Within r²SCAN+D4, monoclinic AsSBr [P21/c] is found to have a calculated band gap of 2.24 eV. Measurements on AsSBr (phase not stated) find an optical gap of 2.67 eV (absorption edge).
Within PBE0, t-hafnium(IV) oxide is found to have a calculated band gap of 7.09 eV. Experimentally, HfO2 (phase not stated) has a band gap of 5.8 eV (approximate value).
Within HSE06, tetragonal Al2SrTe4 [I422] is found to have a calculated band gap of 2.15 eV.
delafossite silver cobaltite [R-3m] was studied in HSE06, where its calculated band gap equals 2.74 eV.
monoclinic Co2O5As [C2/c] was studied in r²SCAN+U, where its calculated band gap equals 0.00 eV.
Li3CoNiGa3 [R3m] was studied in r2SCAN, where its calculated band gap equals 0.00 eV.
Within HSE06, Fr2LiIr(CN)6 [Fm-3m] is found to have a calculated band gap of 6.46 eV.
Within HSE06, orthorhombic ZrCaCsF7 [Cmcm] is found to have a calculated band gap of 8.41 eV.